DFT results

Compound, Space group, Case, Theory, Calculated band gap [eV], experiment
ZnAg4, Immm, -, vdW-DF3-opt1, 0.00, -
AuCu2Sn3, P-3m1, -, HSE, 0.00, -
ordered Hg0.4Zn0.6Se0.6Te0.4 (11-20), R3m, film thickness 8.5 Å, HSE, 1.88, -
SnAu (110), Pm-3m, film thickness 12.3 Å, GGA-PBEsol, 0.00, "bulk SnAu (B8_1, P63/mmc): band gap 0 eV (a metal, no gap)"
RuPt2 (001), I4/mmm, film thickness 11.7 Å, HSE, 0.00, -
holmium oxyfluoride (HoOF), R-3m, "(0001) surface, film thickness 6.3 Å", HSE, 5.81, -
cobalt phosphoselenide (CoPSe), Pca21, -, GGA-PBEsol, 0.76, -
NiAgCu2 (100), I4/mmm, film thickness 3.7 Å, r2SCAN+rVV10, 0.00, -